Compound  Case  Theory  Remark  Result
substrate-free ZrO2 film 6 cation layers thick, cut parallel to the (-111) plane of the monoclinic P21/c crystal  bare, doped with 1 N for O and 1 F for O per 44 Å² cell, dopants in the middle layers  r2SCAN+rVV10  not checked against measurements  average number of cation neighbors of F 3; mean fluorine bond length ⟨d⟩ 2.210 Å; average q_Bader(F) -0.81 e; average number of cation neighbors of N 4; mean nitrogen bond length ⟨d⟩ 2.120 Å; average q_Bader(N) -1.68 e
isolated slab with 6 metal-atom layers built from bulk ferroelectric Pca21 Hf0.5Zr0.5O2 in the (001) orientation  polar axis c, Hf and Zr in alternate planes, 1×2 cell, with 2 × (OH⁻ added on the positive face and H⁺ added on the negative face), doped with 1 N for O and 1 F for O per 53 Å² cell, dopants in the outermost cation layer at the polarization's negative face  r2SCAN+rVV10  not checked against measurements  average number of cation neighbors of F 1; mean fluorine bond length ⟨d⟩ 2.070 Å; average q_Bader(F) -0.79 e; mean number of cations bound to NH2 2; mean bond length of NH2 2.31 Å; mean Bader charge of NH2 -0.64 e